Computed values

Mn2GeI6 (P-31m) was studied in SCAN+rVV10 (remark: not the ground state), where its net magnetic moment equals 1.1 μB/atom.
Within r2SCAN+D3(BJ), NbV2S6 (Cm) is found to have a net magnetic moment of 0.3 μB/atom.
Within LDA, an atomically thin sheet of MnGeSe4 (P2/m) (2L) is found to have a net magnetic moment of 0.5 μB/atom.
Within r²SCAN, the (100) surface of BaCoTe2O8 (C2/m) (8.4 Å film) is found to have a net magnetic moment of 0.2 μB/atom.
the Fe-Ga-Al compound Fe6Ga2Al (C2/m) was studied in HSE06, where its net magnetic moment equals 1.8 μB/atom.
Within PBEsol, LaVOSe2 (010) (C2/m) (t_film = 7.8 Å) is found to have a net magnetic moment of 0.4 μB/atom.
Within PBEsol, a (111) thin film of Ta-Rh compound TaRh3 (≈11 Å thick, Rh → Co substitution at the outermost Rh sites) is found to have a net magnetic moment of 0.4 μB/atom.
Within PBEsol, AuCrTe2 (R-3m) is found to have a net magnetic moment of 0.7 μB/atom.
A (11-20) film of TiCoAl2 (about 8 Å thick (on the ordered crystal's own axes), with Ga for the outermost Al) was studied in PBEsol, where its net magnetic moment equals 0.3 μB/atom.
A (110) slab of Ru-Co-Ni-Al compound Ru2CoNi2Al5 (P4/mmm) (t_film = 4.2 Å) was studied in PBEsol (remark: doubtful), where its net magnetic moment equals 0.0 μB/atom.
Within LDA, hcp nickel (11-20) (P63/mmc) (t_film = 3.7 Å) is found to have a net magnetic moment of 0.7 μB/atom.
Within HSE12, a (11-20) slab of Fe-Co-Pd compound FeCo6Pd (P3m1) (t_film = 6.3 Å) (remark: doubtful: the run may have ended in a false, metastable or unconverged electronic or spin state) is found to have a net magnetic moment of 1.9 μB/atom.